Si, Al–vacancy pair, charge 0, spin 1/2, about C2h symmetry, nucleus: Si with 4 Si at 2.35 to 2.36 Å, 3.96 Å from the atom with the most spin, mean of 4 alike by DD-PBE0 on HSE06 geometries (remark: sensitive to the k-mesh) → Voronoi spin population of the atom 0.020 electrons